Crystal & Case & Functional & Result \\
\hline
Sn_6 cluster on 1L-MoSe$_2$ & energetically preferred 3D or upright adsorption geometry & r2SCAN+rVV10 & shortest Sn-Sn internuclear distance in the cluster 2.87 angstrom; min. distance to a surface selenium atom 3.43 angstrom; net Bader charge of the cluster 0.14 e; Hirshfeld net spin population N↑ − N↓ of the cluster 0.0 Bohr magnetons; metal–support adhesion energy of the whole cluster, with the free cluster held in its adsorbed shape (positive if bound) 0.71 eV \\
tin cluster (n = 6) on a bare TaC(100) substrate & energetically preferred 3D or upright adsorption geometry & r2SCAN+rVV10 & shortest Sn-Sn internuclear distance in the cluster 2.86 angstrom; min. distance to a surface carbon atom 2.29 angstrom; net Bader charge of the cluster 0.60 e; Hirshfeld net spin population N↑ − N↓ of the cluster 0.0 Bohr magnetons; metal–support adhesion energy of the whole cluster, with the free cluster held in its adsorbed shape (positive if bound) 10.17 eV \\